Calculated properties

compound, symmetry, case, method, remark, density of states within about 0.2 eV of the Fermi energy [states/eV per atom]
Pt7Al, Fm-3m, +1% uniaxial strain along [111], SCAN+rVV10, "doubtful: the average over energy may be far from the value at the Fermi level itself, and can even change the other way", 1.004